First-principles data

Formula & Space group & Case & Method & Remark & Result \\
\hline
MnFePtNi₉ & P4mm & - & GGA-PBE & - & total magnetic moment per atom 1.0 μB per atom \\
TaNbS5 & Cm & - & GGA-PBE & - & density ρ 3.560 g/cm³; avg. NN distance rNN 2.282 angstrom; a 9.753 angstrom; b 8.231 angstrom; unit cell dimension c 6.533 angstrom; conventional unit-cell parameter β 129.4 ° \\
CdZn₃S₃Se & R3m & +3% biaxial strain in the (0001) plane, other dimensions held & GGA-PBEsol & doubtful & static relative permittivity 11 \\
GaAlSb2 & Cm & - & MACE-MPA-0 (machine-learned potential) & - & bulk modulus K 51 GPa \\